1. CNbRuZr(11-20) slab (No. 187), 4.7 Å thick: HSE12s calculated band-gap energy 0.00 eV
2. N₇Sc₄Y₃ (No. 44), C_N center (site 3 of 7), 1 of 14 replaced: PET-OMat-S (machine-learned potential) energy of substitution 3.60 eV
3. O₈Sr₃V₂ (No. 166), Ti_Sr center (10-fold site), 1 of 6 replaced: mBEEF total magnetization of the cell 2 μB, maximum local spin moment 1.639 μB
4. Cl₂KTl(110) slab (No. 225), 10.6 Å thick: r²SCAN ionisation energy 5.94 eV
5. TaNbVN3 (P3m1), C substituting for N (next to 3 Nb and 3 Ta), 16.7% C: HSE12s D(E) averaged from about 0.4 eV below to about 0.4 eV above EF 0.222 states/eV per atom
6. ordered Ga₀.₈Al₀.₂P₀.₈Sb₀.₂(010) slab (No. 8), 3.9 Å thick: HISS+SOC ionisation energy 6.15 eV
7. CdPSbSn (No. 24), Fe_Sn center, 1 of 8 replaced: rMS-RPBEl calculated E_LUMO − E_HOMO 0.000 eV
8. AuIn₃Mg₁₂ (No. 123), Tl_In center (site 1 of 2), 1 of 6 replaced: r²SCAN+SOC D(E) averaged from about 0.4 eV below to about 0.4 eV above EF 0.399 states/eV per atom
9. Ca₃LaMg₈ (No. 160): v2-sregTM D(E) averaged from about 0.4 eV below to about 0.4 eV above EF 0.742 states/eV per atom
10. Ca2Rh6B (Fm-3m), (111) surface, 14.0 Å film: PET-OMAD-S (machine-learned potential) surface energy 1.53 J m⁻²
11. CsCl-type AlRh, Zn_Rh center, 1 of 32 replaced: r²SCAN+rVV10+SOC (remark: doubtful) energy of substitution 2.69 eV
12. BrCl₂Sc (No. 12): LDA E_f -2.28 eV per atom
13. CoFe₂Ni₃ (No. 65): r²SCAN+rVV10 total magnetic moment per atom 1.64 Bohr magnetons per atom
14. AgF₆Na₂Sc (No. 146): PBEsol calculated largest gap near EF 3.066 eV, calculated E_LUMO − E_HOMO 3.066 eV
15. Pd15AuIn4 (P4/mmm), neutral In-on-Pd antisite (site 1 of 6), 40-atom cell, from the pure elements: PBEsol (remark: doubtful) E_f -1.44 eV
16. MnRuVZn (No. 216): r²SCAN+rVV10 (remark: doubtful) atomic volume 13.2 Å3/atom
17. Fe2Co (P-3m1), (11-20) surface, 7.9 Å film: PBEsol work function Φ 4.96 eV
18. Cl₆IrMn (No. 5): PBEsol+DMFT maximum dynamically screened moment of a d shell in the paramagnetic state 4.644 μB, largest instantaneous d-shell magnetic moment 4.685 μB
19. A15 AlV₃, Ru_Al center, 1 of 8 replaced: r²SCAN+rVV10 (remark: doubtful: it includes the strain energy of another functional's geometry) energy of substitution -0.73 eV
20. CN₆Ta₅W₂ (No. 156), O_N center (site 3 of 6), with 4.17% oxygen: HSE06 D(E) averaged from about 0.4 eV below to about 0.4 eV above EF 0.234 states/eV per atom
21. LaNiCuSi2, (100) film, about 8 Å thick (on the ordered crystal's own axes), with Zn for the outermost Cu: HISS+SOC D(E) averaged from about 0.2 eV below to about 0.2 eV above EF 0.353 states/eV per atom
22. AsBaPt₃(110) slab (No. 63), 10.9 Å thick: HSE12s calculated band-gap energy 0.00 eV
23. CoTi₄Zn₃(110) slab (No. 123), 4.3 Å thick: r²SCAN total magnetic moment per atom 0.49 Bohr magnetons per atom
24. ordered Rb₀.₅K₀.₅GeH₃ (No. 6): r²SCAN K0 12 GPa
25. GaInN₄SnZn (No. 6): GAM K0 117 GPa
26. BiGePt₂ (No. 57): HSE06 D(E) averaged from about 0.4 eV below to about 0.4 eV above EF 0.367 states/eV per atom
27. Hf2InC (R3m): HSE06 (remark: doubtful: it includes the strain energy of another functional's geometry) E_f -0.79 eV per atom
28. Ba₅NbO₁₅Ta₃ (No. 156): PBEsol electron band mass 0.84 m0
29. Al₄HfNi₂Y (No. 38): r²SCAN+rVV10 D(E) averaged from about 0.4 eV below to about 0.4 eV above EF 0.309 states/eV per atom
30. ordered In₀.₅Ga₀.₅AlO₃(100) slab (No. 15), 8.0 Å thick: r²SCAN+D3(BJ)-ATM ionisation energy 7.75 eV
31. Mg2B (P-3m1): MVS D(E) averaged from about 0.4 eV below to about 0.4 eV above EF 0.228 states/eV per atom
32. Cd4SnSe5 (I4/mmm), (100) surface, 8.1 Å film: r²SCAN surface energy 0.32 J m⁻²